Simulation summary

crystal	space group	theory	remark	result	experimental value
Cs2CdZn2O4	C2/m	LDA	-	reciprocal of the direction-averaged inverse hole effective mass 1.830 m₀	-
KH2I	Pmmn	r2SCAN	-	reciprocal of the direction-averaged inverse hole effective mass 1.472 m₀	-
Rb2Sb2STe3	P1	r2SCAN	doubtful	reciprocal of the direction-averaged inverse hole effective mass 1.842 m₀	-
NaCa2SbO	P4/mmm	SOGGA	-	reciprocal of the direction-averaged inverse hole effective mass 0.130 m₀; Hill-averaged shear modulus GH 45.54 GPa; aggregate Young's modulus Y (VRH) 108.0 GPa; elastic stiffness coefficient c11 117.8 GPa; elastic stiffness coefficient c12 36.75 GPa	-
SrSiF	R-3m	r2SCAN	-	reciprocal of the direction-averaged inverse hole effective mass 1.056 m₀	-
Zn2Al2O5	Ima2	PBEsol	doubtful	reciprocal of the direction-averaged inverse hole effective mass 1.815 m₀	-
CaMg2WO6	R3	r2SCAN	doubtful	reciprocal of the direction-averaged inverse hole effective mass 3.041 m₀	-
magnesium metasilicate	C2/m	PBEsol	-	reciprocal of the direction-averaged inverse hole effective mass 2.542 m₀; Hill-averaged shear modulus GH 84.70 GPa; aggregate Young's modulus Y (VRH) 210.6 GPa; isotropic Poisson ratio (VRH) 0.243; longitudinal wave velocity of the polycrystalline aggregate 8.662 km s⁻¹	MgSiO3 (bridgmanite, Pnma): shear modulus = 184.2 GPa, longitudinal speed of sound = 10.94 km/s; MgSiO3 (orthorhombic): Poisson's ratio = 0.216 (single crystal, 298 K, Hill average from single-crystal elastic constants, Brillouin scattering); MgSiO3 (phase not stated): Young's modulus = 90 GPa (ceramic)
Li2YGaTe4	I-4	PBEsol	doubtful	reciprocal of the direction-averaged inverse hole effective mass 2.479 m₀	-
CsClF6	R-3	TASK	doubtful	reciprocal of the direction-averaged inverse hole effective mass 5.902 m₀	-
Li2SrSnTe2Se2	Fmm2	r2SCAN+D3(BJ)-ATM	-	reciprocal of the direction-averaged inverse hole effective mass 0.620 m₀	-
PbHgBr2I2	C2/m	rVV10	doubtful	reciprocal of the direction-averaged inverse hole effective mass 0.627 m₀	-
Cu2HgIn2Se4S	Cm	HSE06	-	reciprocal of the direction-averaged inverse hole effective mass 0.234 m₀; mixing energy relative to Cu2HgIn2S5 and Cu2HgIn2Se5 in the Cm structure 1.437 meV atom⁻¹	-
Ca3Zn3BiAs2H3	R3	r2SCAN+SOC	-	reciprocal of the direction-averaged inverse hole effective mass 0.329 m₀	-
Ga3AlP2Sb2	Amm2	TASK	-	reciprocal of the direction-averaged inverse hole effective mass 0.187 m₀	-
strontium pyroniobate	C2/m	SCAN+rVV10	doubtful	reciprocal of the direction-averaged inverse hole effective mass 1.831 m₀	-